Simulation summary

perovskite PbCaO3, (001)-oriented surface, d_slab = 11.3 Å; r2SCAN+rVV10; ionization potential: 6.26 eV
Ba2MgO3 (barium magnesium oxide) (space group #15), (001)-oriented surface, d_slab = 18.7 Å; r2SCAN+D3(BJ); ionization potential: 4.29 eV
Ca3W2N6 (calcium tungsten nitride), slab cut parallel to the (101) plane, approximately 8 Å thick, indexed in the unit cell of the ordered structure; r2SCAN; ionization potential: 4.45 eV
ordered CdS0.2Se0.6Te0.2 (space group #160), (11-20)-oriented surface, d_slab = 8.6 Å; HSE06; ionization potential: 6.13 eV
ordered In0.8Ga0.2P0.8As0.2 (space group #44), (010)-oriented surface, d_slab = 8.2 Å; TASK; ionization potential: 5.34 eV
2H-BaNiO3 (space group P63/mmc), (11-20) surface, 11.2 Å film; PBEsol; ionization potential: 4.73 eV
HgPH3 (space group P21/m), sheet, 1 layer; r2SCAN+rVV10; ionization potential: 5.70 eV
AgAlS2 (silver aluminum sulfide) (space group #33), (100)-oriented surface, d_slab = 9.9 Å; OFR2; ionization potential: 5.89 eV